Computed values

Within r²SCAN, hexagonal LiMgCuBe3 (space group P6_3mc, hexagonal) is found to have an energy of formation of -0.01 eV/atom.